Computed values

According to r2SCAN, FrSiH3 (space group Pnma) has an avg. Bader vol. (Fr) of 45.3 Å^3, an avg. Bader vol. (Si) of 23.6 Å^3 and an avg. Bader vol. (H) of 13.6 Å^3.
According to r2SCAN, Sr2CaMg6 (space group P6/mmm) has an avg. Bader vol. (Sr) of 23.9 Å^3, an avg. Bader vol. (Ca) of 18.4 Å^3 and an avg. Bader vol. (Mg) of 36.2 Å^3.
At the r2SCAN level, LaPd6In (space group P4/mmm) shows an avg. Bader vol. (La) of 18.0 Å^3, an avg. Bader vol. (Pd) of 17.6 Å^3 and an avg. Bader vol. (In) of 14.9 Å^3.
According to r2SCAN, HfCo4Si2 (space group P4_2/mnm) has an avg. Bader vol. (Hf) of 13.1 Å^3, an avg. Bader vol. (Co) of 11.7 Å^3 and an avg. Bader vol. (Si) of 13.7 Å^3.